LDA on r²SCAN+rVV10 geometries predicts that the (100)-oriented 180° domain wall in tetragonal PbTi0.833Zr0.167O3 (one random 180-site configuration) (remark: not checked against measurements; the walls aren't all flat; may not be converged with the cell's length) has a mean barrier for uniform one-step translation of the domain wall without kinks or nuclei of 84 mJ/m².